First-principles data

Crystal, Space group, Functional, Remark, Result
Cu₂In₃Sb₂, C2/m, DFT-r2SCAN, -, electronic DOS in a window of about ±0.2 eV centered on the Fermi energy 0.356 states/eV per atom
ZrTaTi₆, Amm2, MACE-MPA-0 (machine-learned potential), -, ΔH_f 0.05 eV/atom
Sc₆Zn₆SnSi₂, C2/m, DFT-r2SCAN, -, volume 17.8 Å3/atom
CrBrI₂, Cmcm, DFT-HSE06, not the ground state, m_e* 0.62 m_0